Simulation summary

Q: What does r2SCAN with spin-orbit coupling give for CdSnSb2 [I-42d]?
A: The E_inv (r2SCAN, negative for inverted bands) is -0.26 eV.

Task: estimate the r2SCAN with spin-orbit coupling result for tetragonal BaMgPb [P4/nmm, No. 129].
Answer: E_inv (r2SCAN, negative for inverted bands) -0.06 eV

Q: What does r2SCAN with spin-orbit coupling give for CaSn8 [R-3m]?
A: The E_inv (r2SCAN, negative for inverted bands) is -0.05 eV.

Task: estimate the r2SCAN with spin-orbit coupling result for rhombohedral TlSnO3 [R-3, No. 148].
Answer: E_inv (r2SCAN, negative for inverted bands) -0.45 eV

Task: estimate the r2SCAN with spin-orbit coupling result for GaSbSe [P3m1].
Answer: E_inv (r2SCAN, negative for inverted bands) -0.05 eV

Task: estimate the r2SCAN with spin-orbit coupling result for monoclinic KNaHgGe [P2_1/m, No. 11].
Answer: E_inv (r2SCAN, negative for inverted bands) 0.23 eV